Relaxed structures from a DFT study of Fe on Hf's site in HfZrO4 (Pc)

They can include metastable forms and reference structures, such as a clean host or a free molecule. Learned potentials proposed many of the starting structures, and made any amorphous part.

A periodic cell (FeHf23O96Zr24, charge -2, net moment 4 μB), relaxed in HSE06:
144
Lattice="-5.2731 -10.1022 5.0861 -5.25 5.0511 -10.1482 5.2808 -5.0511 -10.1641" pbc="T T T"
Zr -0.172 -1.187 -17.728
O -1.403 -4.891 -16.5
O -1.304 0.263 -16.531
O -0.67 -2.235 -16.016
Hf -2.446 -6.226 -15.226
Hf 0.186 -3.857 -15.24
Fe -2.405 -1.256 -15.149
O -3.815 -5.236 -13.959
O -1.178 -4.875 -13.971
O -3.875 -0.183 -13.971
O -1.165 0.203 -13.93
O -4.547 -7.921 -13.42
O -1.913 -7.235 -13.425
O -4.559 -2.888 -13.391
O 0.732 -2.867 -13.444
O -1.884 -2.199 -13.255
Zr -2.777 -8.922 -12.683
Zr -5.412 -6.237 -12.675
Zr -0.142 -6.23 -12.693
Zr -2.773 -3.856 -12.673
Zr 2.489 -3.863 -12.707
Zr -0.166 -1.185 -12.695
Zr -2.775 1.126 -12.742
O -3.997 -10.308 -11.412
O -1.386 -9.915 -11.417
O -4.039 -5.237 -11.402
O 1.233 -5.229 -11.435
O -1.395 -4.871 -11.412
O 3.866 -4.867 -11.441
O -4.021 -0.193 -11.414
O -1.399 0.195 -11.401
O -3.344 -7.912 -10.884
O -0.709 -7.246 -10.885
O 1.936 -2.858 -10.899
O -5.964 -2.186 -10.868
O -3.333 2.187 -10.887
O -5.955 -7.212 -10.839
O -3.332 -2.876 -10.827
O -0.677 -2.169 -10.814
Hf -2.44 -11.276 -10.154
Hf -5.105 -8.958 -10.157
Hf 0.2 -8.922 -10.151
Hf 2.827 -6.222 -10.175
Hf -2.45 -6.234 -10.149
Hf -5.081 -3.869 -10.143
Hf 0.204 -3.87 -10.142
Hf -2.431 -1.181 -10.15
Hf -5.06 1.184 -10.147
O -3.817 -10.279 -8.889
O -1.184 -9.925 -8.89
O -3.822 -5.232 -8.877
O 1.457 -5.232 -8.916
O -6.452 -4.868 -8.868
O -1.186 -4.867 -8.883
O 4.072 -4.89 -8.92
O -3.808 -0.181 -8.884
O -6.426 0.164 -8.89
O -1.181 0.178 -8.877
O 0.701 -7.905 -8.371
O -1.936 -7.237 -8.353
O 3.351 -7.249 -8.402
O 0.723 -2.853 -8.366
O -4.533 2.19 -8.358
O -1.914 -12.282 -8.349
O -4.556 -7.92 -8.331
O -7.195 -7.23 -8.325
O -4.567 -2.873 -8.329
O -7.191 -2.184 -8.339
O -1.931 -2.174 -8.323
Zr -0.145 -11.279 -7.608
Zr -2.79 -8.92 -7.61
Zr 2.468 -8.861 -7.558
Zr -5.423 -6.253 -7.603
Zr -0.146 -6.222 -7.601
Zr -8.046 -3.864 -7.595
Zr -2.791 -3.866 -7.608
Zr 2.498 -3.909 -7.57
Zr -5.418 -1.178 -7.606
Zr -0.14 -1.196 -7.61
Zr -2.782 1.187 -7.609
O 1.124 -5.124 -6.431
O -4.039 -10.285 -6.331
O 1.215 -10.312 -6.332
O -1.411 -9.921 -6.338
O -9.315 -5.236 -6.329
O -4.066 -5.229 -6.331
O -6.692 -4.874 -6.323
O -1.461 -4.876 -6.337
O -4.046 -0.178 -6.341
O -1.406 0.188 -6.338
O -0.715 -12.3 -5.799
O -3.358 -7.908 -5.802
O 1.867 -7.925 -5.835
O -5.974 -7.237 -5.776
O -0.737 -7.235 -5.796
O -8.615 -2.864 -5.788
O -3.359 -2.854 -5.793
O 1.922 -2.836 -5.794
O -5.991 -2.202 -5.798
O -0.719 -2.192 -5.807
O -3.318 2.178 -5.789
Hf 0.177 -13.985 -5.07
Hf -2.447 -11.284 -5.06
Hf -5.087 -8.935 -5.071
Hf 0.205 -8.902 -5.073
Hf -7.729 -6.243 -5.064
Hf -2.468 -6.229 -5.074
Hf -5.098 -3.874 -5.069
Hf 0.189 -3.893 -5.08
Hf -2.448 -1.174 -5.08
O -3.823 -10.269 -3.804
O -1.2 -9.928 -3.801
O -9.088 -5.218 -3.802
O -3.841 -5.23 -3.802
O -6.461 -4.873 -3.798
O -1.227 -4.857 -3.818
O -3.821 -0.187 -3.807
O -1.189 0.178 -3.818
O -1.928 -12.291 -3.254
O -4.557 -7.916 -3.262
O -7.187 -7.23 -3.254
O -1.929 -7.225 -3.27
O -4.566 -2.869 -3.267
O 0.714 -2.858 -3.279
O -1.93 -2.177 -3.274
Zr -0.137 -6.214 -2.566
Zr -2.78 -8.911 -2.529
Zr -5.417 -6.231 -2.528
Zr -2.788 -3.864 -2.538
Zr -0.149 -1.19 -2.543
O -4.05 -10.274 -1.258
O -1.419 -9.909 -1.254
O -4.037 -5.234 -1.255
O -1.406 -4.861 -1.272
O -3.349 -7.899 -0.715
O -5.977 -7.237 -0.717
O -3.359 -2.852 -0.741
O -0.719 -2.198 -0.748
Hf -2.451 -11.282 0.017
Hf -5.086 -8.92 0.007
Hf -2.443 -6.211 0.012
O -3.832 -10.268 1.273
O -3.825 -5.211 1.283
O -4.57 -7.916 1.815
